Computed values

Task: estimate the PET-MAD-S 1.6 (machine-learned potential) result for Mg2SiGeP2As2 in C2.
Answer: enthalpy of mixing ΔH_mix from the I212121 end members MgSiPAs and MgGePAs -1.409 meV per atom

Task: estimate the DFT-r2SCAN result for the (110) surface of Ti3Ni5 in P4/mmm (d_slab = 8.7 Å).
Answer: E_vac − E_F 4.31 eV

Q: What does PET-OMat-S (machine-learned potential) give for the (11-20) surface of SrRhAs in P63/mmc (d_slab = 6.2 Å)?
A: The surface energy γ is 0.87 J m⁻².

Task: estimate the DFT-r2SCAN result for Ti2TaMoC3 in P-1.
Answer: atomic volume 11.8 Å³/atom

Q: What does DFT-r2SCAN give for the (001) surface of Ti2CuAl in P21/m (d_slab = 15.0 Å)?
A: The computed energy band gap is 0.00 eV.

Task: estimate the r2SCAN+D3(BJ)-ATM result for a neutral vacancy on the Ca sublattice (12-fold site) in Ca3Pt2Rh2Ge4 in Immm (33-atom simulation cell, with respect to the elemental phases) (remark: doubtful: it includes the strain energy of another functional's geometry).
Answer: formation enthalpy 3.79 eV

Task: estimate the r2SCAN+D3(BJ) result for a Si atom occupying a P lattice site in orthorhombic PVO4 in Cmcm (1 out of 6) (remark: not the ground state).
Answer: M_tot per cell 11 μ_B and largest atomic spin magnetic moment 1.624 μ_B

Q: What does DFT-r2SCAN give for a neutral vacancy on the Se sublattice (site 1 of 2) in Zn2SSe in Pmc21 (32-atom simulation cell, with respect to the elemental phases)?
A: The formation enthalpy is 3.61 eV.

Q: What does DFT-r2SCAN give for the (100) surface of LaCu2P2 in I4/mmm (3.9 Å film)?
A: The density of states within about 0.2 eV of the Fermi energy is 0.326 states/eV per atom.

Task: estimate the DFT-HSE06 result for the (001) surface of CuZrF6 (copper(II) hexafluorozirconate) in C2/m (d_slab = 12.4 Å) (remark: doubtful).
Answer: ionization potential (IP) 10.28 eV

Q: What does DFT-PBEsol give for SrMg2O3 in Immm?
A: The Hill-averaged shear modulus G_H is 72.84 GPa, the aggregate Young's modulus Y (VRH) is 181.8 GPa, the Hill-averaged Poisson ratio is 0.248, the longitudinal wave velocity of the polycrystalline aggregate is 7.199 km s⁻¹, the polycrystalline transverse sound velocity is 4.169 km s⁻¹ and the Debye temperature Θ_D from the average sound velocity is 599.0 K.

Task: estimate the DFT-PBEsol result for PbCo2F6 in P-31m.
Answer: largest atomic spin magnetic moment 2.559 μ_B

Q: What does DFT-r2SCAN give for ZnO (zinc monoxide) in P3m1?
A: The lattice parameter along the a axis is 3.242 Å and the lattice constant c is 5.221 Å.

Q: What does optB88-vdW give for Zr substituting for Mg (4-fold site) in Mg2Mo3O8 in P63mc (1 in 4) (remark: doubtful: it includes the strain energy of another functional's geometry)?
A: The substitution energy is -0.20 eV.

Task: estimate the DFT-HSE06 result for the (100) surface of InGa5N6 in C2 (4.9 Å film).
Answer: ⟨d_NN⟩ 1.882 Å, film thickness (nucleus to nucleus) 3.501 Å and minimum nearest-neighbour distance 1.839 Å

Q: What does DFT-PBEsol give for a film with its surfaces parallel to the (001) planes of RuNiSi (thickness ≈ 10 Å, indices referred to the ordered cell)?
A: The E_vac − E_F is 4.80 eV.